monoclinic Nb5Se2S2 (space group C2/m) by DFT-r2SCAN -> plasma frequency 3.16 eV, Fermi velocity v_F (rms) 3.65 ×10⁵ m/s, ρλ 20.5 ×10⁻¹⁶ Ω m², lowest plasma frequency ω_p 2.72 eV, largest intraband plasma frequency 3.82 eV, electrical resistivity times electron mean free path (ρ·λ) for transport along the best axis 14.7 ×10⁻¹⁶ Ω m²
tetragonal PbAcCu2F8 (space group I-4) by r2SCAN+U -> plasma frequency 0.27 eV, Fermi velocity v_F (rms) 0.19 ×10⁵ m/s, ρλ 135 ×10⁻¹⁶ Ω m², lowest plasma frequency ω_p 0.26 eV, largest intraband plasma frequency 0.28 eV, electrical resistivity times electron mean free path (ρ·λ) for transport along the best axis 130 ×10⁻¹⁶ Ω m²
monoclinic CrMn2As4 (space group C2/m) by DFT-r2SCAN -> plasma frequency 3.80 eV, Fermi velocity v_F (rms) 5.70 ×10⁵ m/s, ρλ 20.7 ×10⁻¹⁶ Ω m², lowest plasma frequency ω_p 3.15 eV, largest intraband plasma frequency 4.59 eV, electrical resistivity times electron mean free path (ρ·λ) for transport along the best axis 15.2 ×10⁻¹⁶ Ω m²
Sc5AuAl4 (space group P4/mmm) by DFT-r2SCAN -> plasma frequency 3.02 eV, Fermi velocity v_F (rms) 3.74 ×10⁵ m/s, ρλ 21.9 ×10⁻¹⁶ Ω m², lowest plasma frequency ω_p 1.67 eV, largest intraband plasma frequency 3.51 eV, electrical resistivity times electron mean free path (ρ·λ) for transport along the best axis 16.2 ×10⁻¹⁶ Ω m²
MgPdAuIn (space group F-43m) by DFT-r2SCAN -> plasma frequency 8.07 eV, Fermi velocity v_F (rms) 12.5 ×10⁵ m/s, ρλ 9.47 ×10⁻¹⁶ Ω m²
hexagonal Zr6RhIn2 (space group P-62m) by DFT-r2SCAN -> plasma frequency 3.27 eV, Fermi velocity v_F (rms) 2.92 ×10⁵ m/s, ρλ 15.9 ×10⁻¹⁶ Ω m², lowest plasma frequency ω_p 1.88 eV, largest intraband plasma frequency 4.99 eV, electrical resistivity times electron mean free path (ρ·λ) for transport along the best axis 8.01 ×10⁻¹⁶ Ω m²
orthorhombic Pd3Au4Bi (space group Immm) by DFT-r2SCAN -> plasma frequency 5.27 eV, Fermi velocity v_F (rms) 6.36 ×10⁵ m/s, ρλ 12.2 ×10⁻¹⁶ Ω m², lowest plasma frequency ω_p 4.53 eV, largest intraband plasma frequency 5.88 eV, electrical resistivity times electron mean free path (ρ·λ) for transport along the best axis 10.4 ×10⁻¹⁶ Ω m²
rhombohedral ScPd4Ga3 (space group R-3m) by DFT-r2SCAN -> plasma frequency 5.53 eV, Fermi velocity v_F (rms) 6.89 ×10⁵ m/s, ρλ 11.4 ×10⁻¹⁶ Ω m², lowest plasma frequency ω_p 4.67 eV, largest intraband plasma frequency 5.91 eV, electrical resistivity times electron mean free path (ρ·λ) for transport along the best axis 10.0 ×10⁻¹⁶ Ω m²
TiF (space group R-3m) by r2SCAN+U+rVV10 -> plasma frequency 0.44 eV, Fermi velocity v_F (rms) 0.86 ×10⁵ m/s, ρλ 236 ×10⁻¹⁶ Ω m², lowest plasma frequency ω_p 0.02 eV, largest intraband plasma frequency 0.54 eV, electrical resistivity times electron mean free path (ρ·λ) for transport along the best axis 157 ×10⁻¹⁶ Ω m²
Mg2Rh3Zn (space group Cmmm) by DFT-r2SCAN -> plasma frequency 6.52 eV, Fermi velocity v_F (rms) 7.05 ×10⁵ m/s, ρλ 8.32 ×10⁻¹⁶ Ω m², lowest plasma frequency ω_p 6.22 eV, largest intraband plasma frequency 6.82 eV, electrical resistivity times electron mean free path (ρ·λ) for transport along the best axis 7.28 ×10⁻¹⁶ Ω m²
cubic TiCo2Zn (space group Fm-3m) by DFT-r2SCAN -> plasma frequency 3.58 eV, Fermi velocity v_F (rms) 3.58 ×10⁵ m/s, ρλ 15.8 ×10⁻¹⁶ Ω m²
orthorhombic Ag2TeSe3 (space group Immm) by DFT-r2SCAN -> plasma frequency 3.22 eV, Fermi velocity v_F (rms) 6.10 ×10⁵ m/s, ρλ 31.2 ×10⁻¹⁶ Ω m², lowest plasma frequency ω_p 2.70 eV, largest intraband plasma frequency 3.93 eV, electrical resistivity times electron mean free path (ρ·λ) for transport along the best axis 24.4 ×10⁻¹⁶ Ω m²